r2SCAN+rVV10 predicts that Cs2Ba2US6 [#12] has an EFG Vzz (Cs) of -8.13 ×10²¹ V/m², an asymmetry parameter of the electric field gradient at Cs of 0.58, a magnitude of the Cs quadrupole coupling constant of 0.674 MHz, a max. NQR freq. (Cs) of 0.139 MHz, an EFG Vzz (Ba) of 8.15 ×10²¹ V/m² and an asymmetry parameter of the electric field gradient at Ba of 0.32.
r2SCAN+U+rVV10 gives CsRbMnCl4 [#11] an asymptotic Curie temperature of -2.3 K.
r²SCAN predicts that CaZnSi [P63/mmc] has a mean Bader basin volume V_Bader of Ca of 14.5 Å^3, a mean Bader basin volume V_Bader of Zn of 20.6 Å^3 and a mean Bader basin volume V_Bader of Si of 28.8 Å^3.
r²SCAN predicts that Ca2Ag2Au15 [R-3m] has a Ca-3d N(EF) per eV per Ca atom of 0.20, an Ag-4d N(EF) per eV per Ag atom of 0.022 and an Au-5d N(EF) per eV per Au atom of 0.070.
r2SCAN shifted to the HSE06 gap + spin-orbit coupling predicts that Ag2PbCdCl6 [#148] has a n(0) of 1.97, an electronic dielectric constant of 3.87, a RI at 589 nm of 2.03, a long-wavelength birefringence of 0.024, an optical anisotropy Δn (589 nm) of 0.028 and an Abbe number of 21.
r²SCAN predicts that K3Cu2MgCl9 [#164] has a volume of 23.1 Å³/atom.
r²SCAN predicts that Sc3Rh7P4 [#12] has a C11 of 314 GPa, a C12 of 144 GPa, a C13 of 139 GPa, a C22 of 280 GPa, a C23 of 151 GPa and a C33 of 288 GPa.
r²SCAN predicts that Ag2CuSbS4 [#121] has a bulk modulus B0 of 62 GPa.
r²SCAN gives ordered CaMg0.75Zn0.25 [#123] a density of states at the Fermi energy of 0.73 per eV per atom.
r²SCAN gives BaPdMoO6 [#149] a volume of 15.1 Å³/atom.
r²SCAN gives Y8CSe3S4 [R-3m] a C11 of 162 GPa, a C12 of 49.1 GPa, a C13 of 62.3 GPa, a C33 of 150 GPa, a C44 of 73.5 GPa and a C14 of -22.5 GPa.
HSE06 gives Hg3PaSe2Br6 [#12] a theoretical smallest direct gap of 0.83 eV and a theoretical band-gap energy (incl. SOC) of 0.62 eV.